First-principles data

Crystal; System; Method; Remark; Result
isolated neutral Re–Os diatomic system; head-on approach along the lowest potential curve found, at the stated c.m. energy; scalar-relativistic CCSD(T); "not checked against measurements; lacks spin-orbit coupling, which matters here"; "minimum approach distance at an energy of 10 eV 1.585 Å; minimum approach distance at an energy of 30 eV 1.424 Å; minimum approach distance at an energy of 100 eV 1.207 Å"
isolated neutral P–Cd diatomic system; head-on approach along the lowest potential curve found, at the stated c.m. energy; scalar-relativistic CCSD(T); "not checked against measurements; a point of its curve is missing"; minimum approach distance at an energy of 3 eV 1.838 Å
an isolated pair of neutral Ru and Sb atoms; lowest electronic state found, head-on collision, by centre-of-mass energy; scalar-relativistic CCSD(T); "not checked against measurements; a point of its curve is missing"; "minimum approach distance at an energy of 1 eV 1.931 Å; minimum approach distance at an energy of 3 eV 1.847 Å; minimum approach distance at an energy of 10 eV 1.693 Å"